Q: What does PBE give for tetragonal BaHf₂O₆Sr (space group P4/mmm, #123) (-2% biaxial strain in the (001) plane)?
A: The lattice constant a is 4.101 Å, the lattice constant c is 8.451 Å, the density is 7.920 g/cm³, the mean distance to the nearest neighbour is 2.233 Å, the shortest distance from O to its first shell of neighbours is 2.051 Å and the longest distance from O to its first shell of neighbours is 2.142 Å.

Task: estimate the LAK result for rhombohedral FeNi₄Ru₃ (space group R3̄m, #166).
Answer: density of states within about 0.2 eV of the Fermi level 0.857 states/eV per atom, spin polarisation near the Fermi level -4.23 % and largest spin moment on one atom 3.162 μB